Calculated properties

DFT-PBEsol predicts that randomly distributed Al vacancies in Al3Zr (space group No. 139) (D023 phase, concentration of 8% on the Al sublattice, or 5.8 per 100 total lattice sites) has a ρ of 4.08 g/cm³ and a relative volume difference from the pristine crystal with the same number of sites (uncertain by 0.5 percentage points or more) of -1.0 %.
DFT-r2SCAN gives an O atom (bonded to 3 In and 1 Ga; 3.41 Å from the defect) at an O vacancy (charge +2; the missing O was bonded to 2 In and 1 Ga; nearest metals In at 2.6 Å, In at 2.6 Å, Zn at 2.8 Å, In at 2.9 Å and Ga at 3.1 Å) in non-crystalline InGaZnO4 formed by cooling at 270 kelvin per picosecond (remark: such values missed their lab check; a learned potential made the glass) a ¹⁷O quadrupole coupling constant (C_Q) of 1.89 MHz and an electric-field-gradient (EFG) asymmetry η of 0.70.
r2SCAN+rVV10 gives polar o-Hf0.5Zr0.5O2 with 6.25% of the cations replaced by Ge ((001) film, -2% biaxial strain, one Hf15Zr15Ge2O64 SQS) (remark: not checked against measurements) a lattice constant a of 5.172 Å, a b-axis lattice parameter of 4.917 Å and a lattice constant c of 5.114 Å.
r2SCAN+rVV10 predicts that a freestanding (110)-oriented monoclinic HfO2 (P21/c) thin film with a thickness of 8 cation layers (both in-plane lattice parameters strained by -1.5%, bare faces) (remark: not checked against measurements) has a cation-plane spacing d(1–2), numbered from the outermost plane, mean of top and bottom of 1.298 Å, a cation-plane spacing d(2–3), numbered from the outermost plane, mean of top and bottom of 2.251 Å, a cation-plane spacing d(3–4), numbered from the outermost plane, mean of top and bottom of 1.464 Å and a cation-plane spacing d(4–5), numbered from the outermost plane, mean of top and bottom of 2.157 Å.